PBEsol barriers and modes in the five-frequency model gives an isolated Tl atom in bulk Cu subjected to −0.5 GPa at 800 °C (remark: positive pressure is hydrostatic tension) a log10 of the solute's D in cm²/s of -10.45.